According to PET-OMAD-S (machine-learned potential), B3NP2 [Imm2] has a bulk modulus of 202 GPa.

According to SevenNet-l3i5 (machine-learned potential), trigonal HfNbCr2Al2C2 [P3m1] (remark: without LO-TO splitting) has a highest Γ-point phonon frequency of 654 cm⁻¹.